With r2SCAN+U, we obtain for MnBaKO4 in Pnma an electron occupation of the 3p subshell per potassium atom of 6.0, a barycentre of the filled part of the K 3p band referenced to the valence band edge E_v of -12.95 eV, an electron occupation of the 5p subshell per barium atom of 5.9, a barycentre of the filled part of the Ba 5p band referenced to the valence band edge E_v of -11.24 eV, an electron occupation of the 3d subshell per manganese atom of 4.8 and a barycentre of the filled part of the Mn 3d band referenced to the valence band edge E_v of -4.41 eV.
Calculations on YLa5N6 in C2/m with r2SCAN yield an electron occupation of the 2p subshell per nitrogen atom of 4.0 and a barycentre of the filled part of the N 2p band referenced to the valence band edge E_v of -1.31 eV.
Calculations on Mg5PdPt6 in Immm with r2SCAN yield an electron occupation of the 4d subshell per palladium atom of 9.5, an occupied Pd 4d band center relative to the Fermi level of -2.64 eV, an electron occupation of the 5d subshell per platinum atom of 9.3 and an occupied Pt 5d band center relative to the Fermi level of -3.04 eV.
Calculations on C7H13IO5 in C2 with r2SCAN+rVV10 yield an electron occupation of the 5p subshell per iodine atom of 5.0 and a barycentre of the filled part of the I 5p band referenced to the valence band edge E_v of -1.35 eV.
With r2SCAN+rVV10, we obtain for CuSbS2 in C2/c an electron occupation of the 3d subshell per copper atom of 9.7, a barycentre of the filled part of the Cu 3d band referenced to the valence band edge E_v of -1.83 eV, an electron occupation of the 5s subshell per antimony atom of 1.8, a barycentre of the filled part of the Sb 5s band referenced to the valence band edge E_v of -8.56 eV, an electron occupation of the 5p subshell per antimony atom of 2.4 and an electron occupation of the 3p subshell per sulfur atom of 4.6.
With r2SCAN, we obtain for Al7InLa8O24 in Pm-3m an electron occupation of the 5p subshell per indium atom of 0.6, a barycentre of the filled part of the In 5p band referenced to the valence band edge E_v of -3.97 eV, an electron occupation of the 3p subshell per aluminum atom of 0.6, a barycentre of the filled part of the Al 3p band referenced to the valence band edge E_v of -3.89 eV, an electron occupation of the 2p subshell per oxygen atom of 5.0 and a barycentre of the filled part of the O 2p band referenced to the valence band edge E_v of -2.19 eV.
Calculations on HfNa2Si2O7 in P-1 with r2SCAN yield an electron occupation of the 5d subshell per hafnium atom of 1.7, a barycentre of the filled part of the Hf 5d band referenced to the valence band edge E_v of -3.26 eV, an electron occupation of the 3p subshell per silicon atom of 0.9, a barycentre of the filled part of the Si 3p band referenced to the valence band edge E_v of -3.97 eV, an electron occupation of the 2p subshell per oxygen atom of 5.1 and a barycentre of the filled part of the O 2p band referenced to the valence band edge E_v of -2.33 eV.
Calculations on In4Au15Ag in P4/mmm with r2SCAN yield an electron occupation of the 5p subshell per indium atom of 2.4 and an occupied In 5p band center relative to the Fermi level of -4.31 eV.
Calculations on MgNaF3 in Pm-3m with r2SCAN yield an electron occupation of the 2p subshell per fluorine atom of 5.8 and a barycentre of the filled part of the F 2p band referenced to the valence band edge E_v of -1.38 eV.
Calculations on SnAuNi in F-43m with r2SCAN yield an electron occupation of the 3d subshell per nickel atom of 9.0, an occupied Ni 3d band center relative to the Fermi level of -1.67 eV, an electron occupation of the 5d subshell per gold atom of 9.6, an occupied Au 5d band center relative to the Fermi level of -4.85 eV, an electron occupation of the 5s subshell per tin atom of 1.6 and an occupied Sn 5s band center relative to the Fermi level of -7.64 eV.
With r2SCAN+rVV10, we obtain for Cs2PdH4 in P42/mnm an electron occupation of the 5p subshell per cesium atom of 6.0, a barycentre of the filled part of the Cs 5p band referenced to the valence band edge E_v of -7.57 eV, an electron occupation of the 4d subshell per palladium atom of 9.3, a barycentre of the filled part of the Pd 4d band referenced to the valence band edge E_v of -1.14 eV, an electron occupation of the 1s subshell per hydrogen atom of 1.3 and a barycentre of the filled part of the H 1s band referenced to the valence band edge E_v of -1.64 eV.
With r2SCAN, we obtain for Ga4PtNiY2 in Amm2 an electron occupation of the 4s subshell per gallium atom of 1.1, an occupied Ga 4s band center relative to the Fermi level of -6.72 eV, an electron occupation of the 4p subshell per gallium atom of 2.3 and an occupied Ga 4p band center relative to the Fermi level of -3.02 eV.
Calculations on Au2RhCa6 in P-62m with r2SCAN yield an electron occupation of the 4d subshell per rhodium atom of 9.1, an occupied Rh 4d band center relative to the Fermi level of -1.92 eV, an electron occupation of the 5d subshell per gold atom of 9.9 and an occupied Au 5d band center relative to the Fermi level of -4.73 eV.
With r2SCAN, we obtain for AuPd6Ti2 in C2/m an electron occupation of the 3d subshell per titanium atom of 2.7, an occupied Ti 3d band center relative to the Fermi level of -2.31 eV, an electron occupation of the 4d subshell per palladium atom of 9.3, an occupied Pd 4d band center relative to the Fermi level of -3.10 eV, an electron occupation of the 5d subshell per gold atom of 9.6 and an occupied Au 5d band center relative to the Fermi level of -5.03 eV.
With r2SCAN, we obtain for Zn2IrMg4 in R-3m an electron occupation of the 5d subshell per iridium atom of 8.7, an occupied Ir 5d band center relative to the Fermi level of -2.49 eV, an electron occupation of the 3d subshell per zinc atom of 10 and an occupied Zn 3d band center relative to the Fermi level of -7.69 eV.
Calculations on Mg3RuIr2Sn3 in P-62m with r2SCAN yield an electron occupation of the 4d subshell per ruthenium atom of 7.7, an occupied Ru 4d band center relative to the Fermi level of -2.23 eV, an electron occupation of the 5d subshell per iridium atom of 8.5, an occupied Ir 5d band center relative to the Fermi level of -2.34 eV, an electron occupation of the 5s subshell per tin atom of 1.5 and an occupied Sn 5s band center relative to the Fermi level of -8.00 eV.